Calculated properties

Compound	Case	Method	Remark	Initial-state O 1s binding-energy shift (relative to its element's mean in the defect-free film) [eV]	Initial-state O 1s binding-energy shift (relative to the same atom without the defect) [eV]
a-GaZnO (Ga:Zn = 1:5)	O atom (bonded to 2 Ga and 1 Zn; 2.94 Å from the defect) at an O vacancy (charge +2; the missing O was bonded to 1 Ga and 2 Zn; nearest metals Zn at 2.0 Å, Ga at 2.0 Å, Zn at 2.5 Å, Zn at 3.2 Å and Ga at 3.2 Å)	r2SCAN meta-GGA	not checked against measurements; a learned potential made the glass; without the cell's charged background, about 0.2 eV higher per unit of positive charge; with the core hole its sign may differ	1.13	0.93
amorphous 2:1:1 indium-gallium-zinc oxide	O atom (bonded to 1 Ga and 2 Zn; to 1 In, 1 Ga and 2 Zn without the defect; 3.62 Å from the defect) at an O vacancy holding one H (charge +1; as H on metal; the missing O was bonded to 2 In and 1 Ga; nearest metals In at 2.1 Å, In at 2.4 Å, Zn at 2.6 Å, Ga at 2.7 Å and Zn at 3.1 Å)	r2SCAN meta-GGA	not checked against measurements; a learned potential made the glass; without the cell's charged background, about 0.2 eV higher per unit of positive charge; with the core hole its sign may differ	-0.06	-0.03
amorphous InGaZnO4 (cooled at 270 K/ps)	O atom (bonded to 1 In and 2 Zn; 3.23 Å from the defect) at interstitial H (charge +1; as a hydroxyl; nearest metals In at 2.4 Å, In at 2.6 Å, Zn at 2.8 Å, Zn at 2.8 Å and Ga at 2.8 Å)	r2SCAN meta-GGA	not checked against measurements; a learned potential made the glass; without the cell's charged background, about 0.2 eV higher per unit of positive charge; with the core hole its sign may differ	0.07	0.27
amorphous 4:2:3 indium-gallium-zinc oxide	O atom (bonded to 4 In; 2.49 Å from the defect) at an O vacancy holding one H (charge -1; as H on metal; the missing O was bonded to 3 In; nearest metals In at 1.4 Å, In at 2.1 Å, In at 2.3 Å, Zn at 2.9 Å and Zn at 3.3 Å)	r2SCAN meta-GGA	not checked against measurements; a learned potential made the glass; it may ionize in a larger cell; metals trap two of the electrons, and in HSE06 such forms are almost never as stable as charge +1; without the cell's charged background, about 0.2 eV higher per unit of positive charge; with the core hole its sign may differ	-0.55	0.17
a-GaZnO (Ga:Zn = 1:2)	O atom (bonded to 2 Ga and 1 Zn; 3.87 Å from the defect) at an O vacancy holding two H (charge +2; as one H on metal and a hydroxyl; the missing O was bonded to 2 Ga and 1 Zn; nearest metals Ga at 1.8 Å, Ga at 1.9 Å, Zn at 2.3 Å, Zn at 2.7 Å and Zn at 3.6 Å)	r2SCAN meta-GGA	not checked against measurements; a learned potential made the glass; without the cell's charged background, about 0.2 eV higher per unit of positive charge; with the core hole its sign may differ	-0.01	0.15
amorphous In-Ga-Zn oxide (In:Ga:Zn = 1:4:1)	O atom (bonded to 1 In and 2 Ga; to 1 In and 3 Ga without the defect; 3.74 Å from the defect) at interstitial H (charge -1; as a hydroxyl; nearest metals Ga at 2.4 Å, Ga at 2.4 Å, Ga at 2.4 Å, Ga at 2.5 Å and Ga at 2.8 Å)	r2SCAN meta-GGA	not checked against measurements; a learned potential made the glass; it may ionize in a larger cell; metals trap two of the electrons, and in HSE06 such forms are almost never as stable as charge +1; without the cell's charged background, about 0.2 eV higher per unit of positive charge; with the core hole its sign may differ	-0.30	-0.81
glassy Ga2O3	O atom (bonded to 3 Ga; 2.60 Å from the defect) at an O vacancy holding two H (charge 0; as two H on metals; the missing O was bonded to 3 Ga; nearest metals Ga at 1.8 Å, Ga at 1.8 Å, Ga at 2.5 Å, Ga at 3.1 Å and Ga at 3.5 Å)	r2SCAN meta-GGA	not checked against measurements; a learned potential made the glass; with the core hole its sign may differ	-0.07	-0.09
amorphous In-Ga oxide (In:Ga = 1:1)	O atom (bonded to 1 In and 2 Ga; 3.20 Å from the defect) at an O vacancy (charge 0; the missing O was bonded to 1 In and 2 Ga; nearest metals Ga at 1.6 Å, In at 2.2 Å, Ga at 3.1 Å, Ga at 3.7 Å and In at 3.8 Å)	r2SCAN meta-GGA	not checked against measurements; a learned potential made the glass; with the core hole its sign may differ	-0.01	0.01
amorphous In-Ga-Zn oxide (In:Ga:Zn = 1:2:1)	O atom (bonded to 1 In and 2 Ga; 1.57 Å from the defect) at interstitial H (charge +1; as a hydroxyl; nearest metals Ga at 2.5 Å, Ga at 2.5 Å, In at 2.6 Å, Ga at 2.9 Å and Ga at 3.3 Å)	r2SCAN meta-GGA	not checked against measurements; a learned potential made the glass; without the cell's charged background, about 0.2 eV higher per unit of positive charge; with the core hole its sign may differ	-0.01	0.08
amorphous 5:1:6 indium-gallium-zinc oxide	O atom (bonded to 2 In and 2 Zn; 2.93 Å from the defect) at an O vacancy holding one H (charge +1; as H on metal; the missing O was bonded to 1 In and 3 Zn; nearest metals Zn at 1.8 Å, In at 2.1 Å, Zn at 2.4 Å, Zn at 2.4 Å and In at 3.6 Å)	r2SCAN meta-GGA	not checked against measurements; a learned potential made the glass; without the cell's charged background, about 0.2 eV higher per unit of positive charge; with the core hole its sign may differ	-0.15	0.00
a-GaZnO (Ga:Zn = 2:1)	O atom (bonded to 2 Ga and 1 Zn; 3.10 Å from the defect) at interstitial H (charge +1; as a hydroxyl; nearest metals Zn at 2.3 Å, Ga at 2.4 Å, Zn at 2.6 Å, Zn at 2.8 Å and Ga at 3.1 Å)	r2SCAN meta-GGA	not checked against measurements; a learned potential made the glass; without the cell's charged background, about 0.2 eV higher per unit of positive charge; with the core hole its sign may differ	0.07	0.07
a-InZnO (In:Zn = 1:1)	O atom (bonded to 4 In; 3.28 Å from the defect) at an O vacancy (charge +2; the missing O was bonded to 3 In and 1 Zn; nearest metals In at 2.1 Å, Zn at 2.5 Å, In at 2.6 Å, In at 2.6 Å and In at 3.5 Å)	r2SCAN meta-GGA	not checked against measurements; a learned potential made the glass; includes a lasting rearrangement of the glass; without the cell's charged background, about 0.2 eV higher per unit of positive charge; with the core hole its sign may differ	0.08	-0.24